Calculated properties

formula & symmetry & system & method & remark & result & observed \\
\hline
B3 AlAs & - & neutral aluminum vacancy, supercell of 54 atoms & DFT (LDA) & doubtful: the moment doesn't fit the electron count, so bands are partly filled on this k-mesh & net spin moment of the cell 1.248 μB; largest spin moment on one atom 0.105 μB & - \\
Cu1 Pt1 S1 Te1 & No. 119 & - & SevenNet-l3i5 (machine-learned potential) & - & volume 18.7 Å³/atom & - \\
LiF & Fm-3m & S substituting for F, 1 in 27 & DFT-PBE & - & net spin moment of the cell 1 μB; largest spin moment on one atom 0.470 μB & - \\
Al1 In2 N6 Sc3 & No. 8 & - & DFT-r2SCAN & doubtful & hole mass (harmonic mean over directions) 0.645 m_e & - \\
cubic K$_{2}$PtBr$_{6}$ & - & selenium atom occupying a bromine lattice site, 1/24 substitution & revTPSS & doubtful: it includes the strain energy of another functional's geometry & substitution energy 1.78 eV & - \\
H2 K1 N1 & No. 138 & - & DFT-r2SCAN & - & energy of formation -0.43 eV/atom & H2 K1 N1 (P21/m): formation enthalpy -128.9 kJ/mol, or -0.334 eV/atom (single crystal, 298 K) \\
Sb2 Se1 Te2 & No. 160 & isolated sheet, 2-layer slab & r²SCAN+D4 & doubtful & ionization energy 5.38 eV & - \\
Ge2 In1 Sb1 Se5 & No. 156 & neutral interstitial germanium, supercell size: 36 atoms, reference: pure elements & rev-vdW-DF2 & - & defect formation energy 0.77 eV & - \\
Al1 As5 Ga5 Sb1 & No. 3 & - & MACE-MPA-0+D3(BJ) (machine-learned potential) & - & energy of formation -0.29 eV/atom & - \\
Cu2 K1 Mo2 N4 Na1 & No. 111 & - & PET-OMAD-S (machine-learned potential) & - & volume 15.5 Å³/atom & - \\
Ge1 Sb2 Te4 & No. 160 & isolated sheet, 1L & DFT (LDA) & doubtful & electron affinity 5.04 eV & - \\
Pb1 Sn1 Te2 & - & (110) surface slab, approximately 10 Å thick, {100} in cubic notation, with platinum replacing the outermost tin & r²SCAN+rVV10 & doubtful & density of states within about 0.2 eV of the Fermi level 0.603 states/eV per atom & - \\
In3 Te4 & No. 166 & isolated sheet, 2-layer slab & LDA (VWN) & - & density of states within about 0.2 eV of the Fermi level 0.227 states/eV per atom & - \\
Al1 As4 In2 Sc1 & No. 156 & - & PET-MAD-S 1.6 (machine-learned potential) & - & energy of formation -0.58 eV/atom & - \\
orthorhombic tridymite (SiO$_{2}$) & No. 20 & (110) surface plane, t$_{film}$ = 4.3 Å & DFT-PBEsol & - & mean distance to the nearest neighbour 1.632 Å; distance between the film's outermost nuclei 2.264 Å; shortest distance between two atoms 1.613 Å & - \\
O4 Si1 Sn1 & No. 20 & - & PBE0@PBE & - & calculated band gap 5.61 eV & - \\
Br3 H2 K1 O1 & No. 7 & neutral bromine vacancy (site 3 of 3), supercell of 28 atoms & DFT-PBEsol & - & mean outward shift of the defect site's first shell of neighbours -0.614 Å; largest shift of a host atom 1.089 Å & - \\
BaZrTe6 & Amm2 & sheet, 2 layers & PBE+D3(BJ) & doubtful & work function 4.42 eV & - \\
Cd1 Ir1 La1 & No. 189 & - & DFT-r2SCAN & - & density 10.69 g/cm³; mean distance to the nearest neighbour 2.917 Å; lattice constant a 7.587 Å; lattice constant c 4.148 Å; mean distance from La to its 11 nearest neighbours 3.257 Å & - \\
Al1 As3 Ga3 In2 P3 & No. 8 & - & MACE-MPA-0 (machine-learned potential) & - & volume 24.0 Å³/atom & - \\
LiGaS2 & R3m & neutral Li vacancy, 28-atom cell & DFT-PBE & - & net spin moment of the cell 1 μB; largest spin moment on one atom 0.140 μB & - \\
S1 Se1 Zn2 & No. 156 & with +1% equibiaxial strain applied parallel to (0001) & DFT-PBE & - & lattice constant a 3.985 Å; lattice constant c 6.443 Å & - \\
(11$\bar{2}$0) Cl1 Cu1 Ga1 P1 surface & No. 160 & t$_{film}$ = 5.8 Å & RPBE & - & electron affinity 4.18 eV & - \\
(110) N5 Sc3 Y2 surface & No. 139 & t$_{film}$ = 7.0 Å & vdW-DF-cx & doubtful: it includes the strain energy of another functional's geometry & surface energy 1.34 J/m2 & - \\
Ag1 Cs1 F3 & No. 140 & rubidium atom occupying a cesium lattice site, 1/6 substitution & BLYP & - & density of states within about 0.4 eV of the Fermi level 0.255 states/eV per atom & - \\
C2 Hf3 N1 & No. 139 & - & revTPSS & - & density of states within about 0.4 eV of the Fermi level 0.198 states/eV per atom & - \\
B2 CoAl & - & ruthenium atom occupying a cobalt lattice site, 6.25% Ru substitution & DFT-PBE & - & density of states within about 0.4 eV of the Fermi level 0.398 states/eV per atom & - \\
(100) O4 Sn1 Ti1 surface & No. 119 & t$_{film}$ = 3.8 Å & DFT-PBEsol & - & surface energy 0.67 J/m2 & - \\
Ba4 Nb1 O12 Sn2 Ti1 & No. 139 & - & MACE-MPA-0 (machine-learned potential) & - & transverse speed of sound in a polycrystal 3.635 km/s; elastic Debye temperature 493.8 K & - \\
S3 Sb4 Se3 & No. 31 & - & SevenNet-0+D3(BJ) (machine-learned potential) & - & energy of formation -0.34 eV/atom & - \\
Ge1 Si2 Sn1 & No. 157 & - & DFT-r2SCAN & - & calculated band gap 0.47 eV & - \\
Sr3CrN3 & P63/m & (0001) surface, 10.4 Å film & DFT-r2SCAN & - & ionization energy 2.44 eV & - \\